Simulation summary

Compound & Space group & Case & Functional & Remark & Result \\
\hline
cubic BiSnBa2O6 & Fm-3m, cubic & - & r2SCAN meta-GGA & - & density of states within about 0.4 eV of the Fermi level 0.102 states/eV per atom \\
tetragonal Al5CoCr & P4/mmm, tetragonal & - & DFT-LDA & - & density of states within about 0.4 eV of the Fermi level 0.497 states/eV per atom; spin polarisation near the Fermi level 12.47 %; largest spin moment on one atom 2.193 μB \\
tetragonal Cr2NiS4 & I41/amd, tetragonal & Zn-for-Ni substitution (ZnNi), site fraction 1/4 & DFT (PBEsol) & doubtful & density of states within about 0.4 eV of the Fermi level 0.465 states/eV per atom; spin polarisation near the Fermi level 61.70 %; net spin moment of the cell 18.17 μB; largest spin moment on one atom 2.437 μB \\
cubic AlCuNiZr & F-43m, cubic & Pb-for-Al substitution (PbAl), site fraction 1/8 & HISS & - & density of states within about 0.4 eV of the Fermi level 0.254 states/eV per atom \\
tetragonal Au8NbTi & P4/m, tetragonal & - & DFT-LDA & - & density of states within about 0.4 eV of the Fermi level 0.828 states/eV per atom; largest spin moment on one atom 0.000 μB \\
orthorhombic MoReV2S8 & Pmm2, orthorhombic & neutral Mo-on-vanadium antisite (Mo_V) (site 1 of 2), 24-atom host supercell & rVV10 & - & density of states within about 0.4 eV of the Fermi level 0.224 states/eV per atom \\
hexagonal Ga2Ag3Ca & P6/mmm, hexagonal & neutral Ga-on-Ag antisite (GaAg), 36-atom host supercell & HSE06 hybrid DFT & - & density of states within about 0.4 eV of the Fermi level 0.326 states/eV per atom \\
La2Pt5Zn5 & Pmmm & - & DFT (PBEsol) & - & density of states within about 0.4 eV of the Fermi level 0.465 states/eV per atom \\
rhombohedral SnGaRu2Sc4 & R-3m, rhombohedral & neutral vacancy on the Sc sublattice (VSc) (next to 1 Ga, 4 Ru, 6 Sc and 3 Sn), 32-atom host supercell & r2SCAN meta-GGA & - & density of states within about 0.4 eV of the Fermi level 0.509 states/eV per atom \\
trigonal AgNiCo8 & P3m1, trigonal & Pt-for-Co substitution (PtCo) (site 5 of 8), x_Pt = 12.5% & r2SCAN+rVV10 & - & density of states within about 0.4 eV of the Fermi level 0.745 states/eV per atom; spin polarisation near the Fermi level -62.89 %; net spin moment of the cell 13.86 μB; largest spin moment on one atom 2.075 μB \\
tetragonal IrBaGe & P4/nmm, tetragonal & As-for-Ge substitution (AsGe), site fraction 1/16 & r2SCAN+SOC & - & density of states within about 0.4 eV of the Fermi level 0.530 states/eV per atom \\
orthorhombic Cu5Ni2Pt & Pbam, orthorhombic & Zn-for-Pt substitution (ZnPt), site fraction 1/4 & r2SCAN+SOC & - & density of states within about 0.4 eV of the Fermi level 0.685 states/eV per atom \\
hexagonal Nb4B2SnGe & P-6m2, hexagonal & - & HSE06 hybrid DFT & - & density of states within about 0.4 eV of the Fermi level 0.384 states/eV per atom \\
monoclinic Rh4CdMg7 & C2/m, monoclinic & near configuration & HSE06 hybrid DFT & - & density of states within about 0.4 eV of the Fermi level 0.275 states/eV per atom \\
C15 Ir2La & - & - & r2SCAN meta-GGA & - & density of states within about 0.4 eV of the Fermi level 0.663 states/eV per atom \\
orthorhombic Al12FeMn & Amm2, orthorhombic & - & BEEF-vdW & - & density of states within about 0.4 eV of the Fermi level 0.308 states/eV per atom \\
cubic Cu3Ti4O12 & Im-3, cubic & neutral vacancy on the Cu sublattice (VCu), 38-atom host supercell & DFT (PBEsol) & - & density of states within about 0.4 eV of the Fermi level 0.449 states/eV per atom \\
trigonal MoNb2Se2Te4 & P3m1, trigonal & Bi-for-Te substitution (BiTe) (site 3 of 4), site fraction 1/16 & HSE06 hybrid DFT & doubtful: the cells may differ in a second way, such as a distortion that only some of them made, so their differences needn't come from the stated change & density of states within about 0.4 eV of the Fermi level 0.453 states/eV per atom \\
triclinic Sn4GeSi3 & P1, triclinic & neutral vacancy on the Sn sublattice (VSn) (next to 2 Si and 2 Sn), 32-atom host supercell & r2SCAN meta-GGA & - & density of states within about 0.4 eV of the Fermi level 0.173 states/eV per atom \\
tetragonal ZnIr2V & P4/mmm, tetragonal & Ga-for-Zn substitution (Ga_Zn), site fraction 1/8 & r2SCAN meta-GGA & - & density of states within about 0.4 eV of the Fermi level 0.678 states/eV per atom \\
Ca4Pd4AsP3 & Fmm2 & - & r2SCAN meta-GGA & - & density of states within about 0.4 eV of the Fermi level 0.417 states/eV per atom; energy of mixing from CaPdAs and CaPdP in the P-6m2 structure 0.929 meV/atom \\
hexagonal InNb4C2O & P-6m2, hexagonal & neutral vacancy on the Nb sublattice (VNb) (6-fold site), 32-atom host supercell & DFT (PBEsol) & doubtful: the average over energy may be far from the value at the Fermi level itself, and can even change the other way & density of states within about 0.4 eV of the Fermi level 0.396 states/eV per atom \\
BaAg2Ga3 & P6/mmm & - & LDA (VWN) & - & density of states within about 0.4 eV of the Fermi level 0.380 states/eV per atom \\
Ta2Si & I4/mcm & Cu substituting for Si, 1 in 8 & r2SCAN meta-GGA & - & density of states within about 0.4 eV of the Fermi level 0.536 states/eV per atom \\
triclinic Ni2PtRuSi8 & P-1, triclinic & - & DFT (PBEsol) & - & density of states within about 0.4 eV of the Fermi level 0.257 states/eV per atom \\
orthorhombic Ti3NbO8 & Pmm2, orthorhombic & neutral Ti interstitial (Ti_i), 24-atom host supercell & DFT-LDA & - & density of states within about 0.4 eV of the Fermi level 0.697 states/eV per atom \\
hexagonal Ta2CN & P-6m2, hexagonal & Si-for-C substitution (SiC), site fraction 1/8 & DFT (PBEsol) & - & density of states within about 0.4 eV of the Fermi level 0.552 states/eV per atom \\
hexagonal Ir2Mg4GeSi & P-6m2, hexagonal & Sb-for-Ge substitution (SbGe), site fraction 1/4 & MS-B86bl & - & density of states within about 0.4 eV of the Fermi level 0.234 states/eV per atom \\
orthorhombic Ba3Ge2Si2 & Immm, orthorhombic & As-for-Si substitution (AsSi), site fraction 1/10 & HSE06 hybrid DFT & - & density of states within about 0.4 eV of the Fermi level 0.407 states/eV per atom \\
tetragonal Zn4CuPd3Sr2 & P-4m2, tetragonal & - & HSE06 hybrid DFT & - & density of states within about 0.4 eV of the Fermi level 0.308 states/eV per atom \\
trigonal Ga6Zr10C & P-31m, trigonal & Ti-for-Zr substitution (TiZr) (site 3 of 3), x_Ti = 5% & DFT-LDA & - & density of states within about 0.4 eV of the Fermi level 0.850 states/eV per atom \\
rhombohedral ZnV2N & R-3m, rhombohedral & neutral vacancy on the N sublattice (v_N), 28-atom host supercell & HSE12s & - & density of states within about 0.4 eV of the Fermi level 0.409 states/eV per atom \\